Calculated properties

GFN1-xTB (tight binding) run on SnSi₂ (tin silicide) (space group I4/mmm) finished: volume = 16.7 Å³/atom
DFT (PBEsol) run on NbSiC₂ (space group P3m1), -0.75% axial strain in the [1-100] direction finished: density of states within about 0.2 eV of the Fermi level = 0.250 states/eV per atom, energy relative to the unstrained cell = 0.662 meV/atom, uniaxial stress, positive in tension = -2.205 GPa